{"formula": "PbSnO3", "sg": "Pm-3m", "case": "on the lattice of PbTiO3", "xc": "DFT (PBE)", "⟨dNN⟩ [Å]": 2.149, "⟨d⟩ from the Sn site to its 6 NNs [Å]": 1.984}
{"formula": "orthorhombic Li12O11SSc4", "sg": "No. 38", "case": "lattice parameters set to Li12Mn4SO11 values", "xc": "DFT (PBEsol)", "⟨dNN⟩ [Å]": 1.895, "⟨d⟩ from the Sc site to its 4 NNs [Å]": 2.040}
{"formula": "V2ZnAl", "sg": "P4/mmm", "case": "on the lattice of Mn2ZnAl", "xc": "DFT (PBEsol)", "⟨dNN⟩ [Å]": 2.581, "⟨d⟩ from the V site to its 12 NNs [Å]": 2.627}
{"formula": "trigonal AlAs6GaSc4", "sg": "No. 156", "case": "lattice parameters set to In4GaAlAs6 values", "xc": "DFT (PBEsol)", "⟨dNN⟩ [Å]": 2.553, "⟨d⟩ from the Sc site to its 4 NNs [Å]": 2.602}
{"formula": "orthorhombic Hg3S2Se", "sg": "No. 44", "case": "lattice parameters set to Cd3S2Se values", "xc": "DFT (PBEsol)", "⟨dNN⟩ [Å]": 2.539, "⟨d⟩ from the Hg site to its 4 NNs [Å]": 2.559}
{"formula": "rhombohedral ordered Cd0.5Zn0.5O", "sg": "No. 160", "case": "shear strain of +1.12% between the [11-20] and [0001] directions", "xc": "DFT (PBEsol)", "⟨dNN⟩ [Å]": 2.017, "minimum first-shell distance around Zn [Å]": 1.937, "longest Zn bond length in the first coordination shell [Å]": 2.032}
{"formula": "trigonal MgSnN2 (magnesium tin nitride)", "sg": "No. 156", "case": "lattice parameters set to MgGeN2 values", "xc": "DFT (PBEsol)", "⟨dNN⟩ [Å]": 1.954, "mean first-shell distance ⟨R⟩ for the Sn site [Å]": 1.937}
{"formula": "chalcopyrite CuInSe2", "sg": "I-42d", "case": "+2.25% uniaxial strain along [110], other dimensions held", "xc": "DFT (PBE)", "⟨dNN⟩ [Å]": 2.515, "minimum first-shell distance around Se [Å]": 2.463, "longest Se bond length in the first coordination shell [Å]": 2.681}
{"formula": "chalcopyrite-type zinc germanium phosphide", "case": "+1.5% strain along [001], no Poisson relaxation", "xc": "DFT (PBEsol)", "⟨dNN⟩ [Å]": 2.348, "minimum first-shell distance around Ge [Å]": 2.344, "longest Ge bond length in the first coordination shell [Å]": 2.344}
{"formula": "tetragonal O6PbSnSrTi", "sg": "No. 123", "case": "lattice parameters set to PbSrZrSnO6 values", "xc": "DFT (PBEsol)", "⟨dNN⟩ [Å]": 2.193, "⟨d⟩ from the Ti site to its 6 NNs [Å]": 2.024}
{"formula": "GaSSeTl", "case": "two-dimensional (2D) nanosheet", "xc": "DFT (PBEsol)", "⟨dNN⟩ [Å]": 2.527, "vertical distance between the top and bottom atoms [Å]": 5.050, "a-axis lattice constant [Å]": 3.831, "⟨d⟩ from the Tl site to its 4 NNs [Å]": 2.577}
{"formula": "tetragonal ordered Si0.5Ge0.5", "sg": "No. 119", "case": "-2.4% (001) biaxial strain, out-of-plane dimension fixed", "xc": "DFT (PBEsol)", "⟨dNN⟩ [Å]": 2.352, "minimum first-shell distance around Si [Å]": 2.333, "longest Si bond length in the first coordination shell [Å]": 2.360}
{"formula": "monoclinic GeN2OTi", "sg": "No. 9", "case": "shear strain of +0.75% between the [001] and [100] directions", "xc": "r2SCAN meta-GGA", "⟨dNN⟩ [Å]": 1.801, "minimum first-shell distance around O [Å]": 1.766, "longest O bond length in the first coordination shell [Å]": 1.807}
{"formula": "MoCl3 (molybdenum trichloride)", "case": "two-dimensional (2D) nanosheet, under an in-plane biaxial strain of +3.6%", "xc": "DFT (PBEsol)", "⟨dNN⟩ [Å]": 2.392, "vertical distance between the top and bottom atoms [Å]": 3.334, "minimum first-shell distance around Mo [Å]": 2.356, "longest Mo bond length in the first coordination shell [Å]": 2.616}
{"formula": "NaNbCl6 (sodium hexachloroniobate)", "case": "two-dimensional (2D) nanosheet, under an in-plane biaxial strain of +3%", "xc": "DFT (PBEsol)", "⟨dNN⟩ [Å]": 2.411}
{"formula": "BrCLa", "case": "two-dimensional (2D) nanosheet, lattice parameters set to YCBr values", "xc": "DFT (PBE)", "⟨dNN⟩ [Å]": 2.279, "vertical distance between the top and bottom atoms [Å]": 7.481, "mean first-shell distance ⟨R⟩ for the La site [Å]": 2.483}